- triclinic Cs3K3Gd2Cl12 [P1, no. 1]: r2SCAN+rVV10 (remark: the magnetic order is undecided) largest atomic moment 6.94 μB, magnetisation 0.24 T, lead of parallel spins over the best other order 0.0 meV per magnetic atom
- monoclinic Mn2VO4 [Cm, no. 8]: r2SCAN+U largest atomic moment 4.13 μB, magnetisation 0.00 T, lead of parallel spins over the best other order -21.2 meV per magnetic atom
- tetragonal Mn2Ni4AlSn [P4/mmm, no. 123]: r²SCAN largest atomic moment 3.84 μB, magnetisation 1.09 T, size of the spin polarisation at Fermi level 29 %, lead of parallel spins over the best other order 32 meV per magnetic atom
- Li2MnOSe [Imma]: r²SCAN largest atomic moment 3.78 μB, magnetisation 0.00 T, lead of parallel spins over the best other order -215.9 meV per magnetic atom
- orthorhombic Cu9O8 [Cmmm, no. 65]: r²SCAN (remark: the magnetic order is undecided) largest atomic moment 0.61 μB, magnetisation 0.06 T, lead of parallel spins over the best other order -22 meV per magnetic atom
- delafossite AgCrO2 [R-3m]: r²SCAN largest atomic moment 2.40 μB, magnetisation 0.00 T, lead of parallel spins over the best other order -13 meV per magnetic atom
- monoclinic Li5Al3V2O10 [C2/m, no. 12]: r2SCAN+U largest atomic moment 1.52 μB, lead of parallel spins over the best other order -2 meV per magnetic atom
- cubic Sc2Ni6B [Fm-3m, no. 225]: r²SCAN largest atomic moment 0.15 μB, magnetisation 0.09 T, size of the spin polarisation at Fermi level 48 %, lead of parallel spins over the best other order 3 meV per magnetic atom